DFT results

r2SCAN shifted to the HSE06 gap predicts that tetragonal Ra₃Bi₂O₆ (#139) has an ordinary index n_o at 589 nm (E ⊥ c) of 2.65 and a refractive index along the c axis at 589 nm of 2.34.